- gaseous PdF(hfac), name: fluoro(hexafluoroacetylacetonato)palladium: ωB97X-D3(BJ) Pd Hirshfeld charge 0.75 e, Hirshfeld atomic charge of the terminal F on the Pd centre -0.42 e, Hirshfeld charge on the hexafluoroacetylacetonato ligand -0.33 e
- gaseous Pd(NH2)(hfac)⁻, doublet, anion of: amido(hexafluoroacetylacetonato)palladium: ωB97X-D3(BJ) Pd Hirshfeld charge 0.35 e, q_Hirshfeld(NH2 ligand) -0.52 e, Hirshfeld charge on the hexafluoroacetylacetonato ligand -0.84 e, Hirshfeld spin on Pd 0.80, Hirshfeld spin on NH2 0.14, Hirshfeld spin population on the hfac ligand 0.06